Calculations on the etch step (*O)3SiF + H2O(g) → (*O)2SiF(OH) + *OH (H2O breaking the Si-O back bond; biaxially strained by +2%) on α-cristobalite SiO2 cut along the (101) plane and hydroxylated to 4.9 Q³ Si–OH groups per nm² (A_cell = 1.70 nm²) with rev-vdW-DF2//r²SCAN+rVV10 (remark: r2SCAN+rVV10 missed its lab check on barriers; a higher saddle may lie on the way) yield a barrier height ΔE‡ above the adsorbed pre-reaction complex of 1.58 eV, a transition state energy ETS referenced to the free reactants of 0.92 eV and a reverse activation barrier of 0.58 eV.
With rev-vdW-DF2//r²SCAN+rVV10, we obtain for the etch step Cl2(g) → Cl (on a further H) + Cl (on the site's own Ge and its neighbour Ge), with the surface's Ge-Ge (the named bond) and Ge-Ge and Ge-H parted, which frees HCl (the first reaction of Cl2 near the Ge-Ge back bond of (*Ge)(*GeH)GeCl2; once the site has reacted with 1 HCl) on Ge(110):H with one H per top Ge (1.36 nm² slab cell) (remark: r2SCAN+rVV10 missed its lab check on barriers; a lower path may exist; another bond may react more easily) a barrier height measured from the adsorbed state of 0.20 eV, an apparent activation barrier relative to the separated reactants of -0.09 eV, a reverse activation barrier, Ea,rev of 1.59 eV and an overall barrier height, max(Ej − Ei) for state j after state i of 0.20 eV.
With r²SCAN+rVV10, we obtain for the etch step (*Si)(*SiH)2Si• + COF2(g) → (*Si)(*SiH)2SiF + COF(g) (the dangling bond taking F from COF2) on Si(110), with one H on each top Si atom (1.25 nm² cell) (remark: this method missed its lab check on barriers; semilocal DFT tends to lower or remove radicals' barriers) a barrier height ΔE‡ above the adsorbed pre-reaction complex of 1.11 eV, a transition state energy ETS referenced to the free reactants of 0.91 eV, a reverse barrier from the adsorbed products of 1.61 eV and an overall activation barrier including desorption (largest uphill energy difference from any state to a later one) of 1.11 eV.
With HSE06-D3(BJ)//r²SCAN+rVV10, we obtain for the etch step (*N)2(*NH)Si(OH) + HF(g) + NH3(g) → (*N)2SiF(OH)···*NH2 + NH3(g) (HF adding across the Si-N back bond (to *NH), with NH3 as the proton's relay) on (0001) face of beta-Si3N4 carrying 6.0 OH and 6.0 NH groups per square nanometer (A_cell = 1.50 nm²) (remark: r2SCAN+rVV10 missed its lab check on barriers; a higher saddle may lie on the way; a lower path may exist; a proton is already shared or passed in the adsorbed state; the saddle covers only a later part of the step; the surface is metastable, as it has a lower form) a barrier height ΔE‡ above the adsorbed pre-reaction complex of 1.63 eV and an overall activation barrier including desorption (largest uphill energy difference from any state to a later one) of 1.94 eV.